{"compound": "BiSbGa2Te6", "space_group": "Pm", "method": "DFT-LDA", "remark": "doubtful: it includes the strain energy of another functional's geometry", "enthalpy of formation [eV/atom]": -0.16}
{"compound": "In6P2SbAs3", "space_group": "Pm", "method": "SevenNet-l3i5 (machine-learned potential)", "enthalpy of formation [eV/atom]": -0.21}
{"compound": "ZrO2", "space_group": "P42/nmc", "method": "r2SCAN meta-GGA", "remark": "doubtful: it includes the strain energy of another functional's geometry", "enthalpy of formation [eV/atom]": -3.77, "measured": "ZrO2 (phase not stated): formation enthalpy -1097 kJ/mol, or -3.79 eV/atom (298 K)"}
{"compound": "LaB₂O₄Br", "space_group": "#2", "method": "DFT (PBE)", "remark": "doubtful: it includes the strain energy of another functional's geometry", "enthalpy of formation [eV/atom]": -2.68}
{"compound": "HfW₂CrN₂", "space_group": "#99", "method": "DFT-LDA", "enthalpy of formation [eV/atom]": -0.90}
{"compound": "PbAs₂O₆", "space_group": "#162", "method": "r2SCAN meta-GGA", "remark": "doubtful: it includes the strain energy of another functional's geometry", "enthalpy of formation [eV/atom]": -1.36}
{"compound": "Co3NiGe2", "space_group": "Pm", "method": "MACE-MPA-0 (machine-learned potential)", "enthalpy of formation [eV/atom]": -0.19}
{"compound": "Te₇Se₅", "space_group": "#1", "method": "PBE+D3(BJ)", "enthalpy of formation [eV/atom]": 0.00}
{"compound": "caesium hexafluorogermanate", "space_group": "#225", "method": "SevenNet-0 (machine-learned potential)", "enthalpy of formation [eV/atom]": -2.75}
{"compound": "ScGaAlN₃", "space_group": "#156", "method": "DFT (PBE)", "enthalpy of formation [eV/atom]": -0.97}
{"compound": "ordered AlAs₀.₅P₀.₅", "space_group": "#156", "method": "DFT-LDA", "remark": "doubtful: it includes the strain energy of another functional's geometry", "enthalpy of formation [eV/atom]": -0.54}
{"compound": "Sn3HfO8", "space_group": "Pmmm", "method": "MACE-MPA-0 (machine-learned potential)", "enthalpy of formation [eV/atom]": -2.29}